First-principles data

Within LDA, potassium peroxodicarbonate (KCO3) (space group R-3c) (remark: doubtful: the average over energy may be far from the value at the Fermi level itself, and can even change the other way) is found to have a density of states within about 0.2 eV of the Fermi level of 1.078 states/eV per atom. Within PBEsol, yttrium scandium zirconium phosphide (Y2ScZrP4) (space group P2/m) is found to have a density of states within about 0.2 eV of the Fermi level of 0.221 states/eV per atom, a shear modulus (Hill average) of 71.89 GPa, a Young's modulus (Hill average) of 176.6 GPa, a Poisson's ratio (Hill average) of 0.229, a longitudinal speed of sound in a polycrystal of 6.673 km/s and a transverse speed of sound in a polycrystal of 3.959 km/s. Within r2SCAN, B19 NbPt (+3.6% shear, axes [010] and [001]) is found to have a density of states within about 0.2 eV of the Fermi level of 0.843 states/eV per atom, a mean Fermi velocity of 4.111 10⁵ m/s, an energy relative to the unstrained cell of 4.483 meV/atom and a shear stress of 2.388 GPa. the Y-Cu-Al compound YCu2Al3 (space group P6/mmm) (+4.5% shear, axes [0001] and [11-20]) was studied in WC, where its density of states within about 0.2 eV of the Fermi level equals 0.273 states/eV per atom. Within r2SCAN+rVV10, Fe2P-type dipalladium silicide is found to have a density of states within about 0.2 eV of the Fermi level of 0.190 states/eV per atom. the Au-Ag compound Au3Ag (space group Cmmm) was studied in HSE06, where its density of states within about 0.2 eV of the Fermi level equals 0.258 states/eV per atom and its mean Fermi velocity equals 13.47 10⁵ m/s. Within TM, BaPtIn3 (space group I4mm) is found to have a density of states within about 0.2 eV of the Fermi level of 0.503 states/eV per atom. Within PBEsol, the Ba-Pt-Zn compound BaPt2Zn2 (space group I4/mmm) is found to have a density of states within about 0.2 eV of the Fermi level of 0.389 states/eV per atom, a shear modulus (Hill average) of 26.20 GPa, a Young's modulus (Hill average) of 71.92 GPa, an elastic constant C11 of 123.2 GPa, an elastic constant C12 of 62.61 GPa and an elastic constant C13 of 88.85 GPa.